HSE06 hybrid DFT predicts that a Ge_As center in AlAs (charge state -1) has a nearest-neighbor Ge–Al distance (4 Al atoms) of 2.42 Å and a Ge–Al bond-stretching force constant (4 nearest Al neighbours) of 7.5 eV/Å².